First-principles data

When LaPdPt4 (Cmmm) is calculated with GGA-PBE (remark: doubtful: it includes the strain energy of another functional's geometry), the mixing energy relative to LaPd5 and LaPt5 in the P6/mmm structure is 4.222 meV/atom.